DFT results

Crystal	System	Functional	Remark	Surface-normal component of the infrared intensity per cell [km/mol]
bare (1̄11) surface of monoclinic HfO₂	band of the antisymmetric deformation of CH3 bonded to Si (6 modes per cell) at the reacting site after the step SiMe3(NMe2) → SiMe3* + NMe2*, cell area 1.3 nm²	r2SCAN+rVV10	not checked against measurements; the product may have lower forms	5.7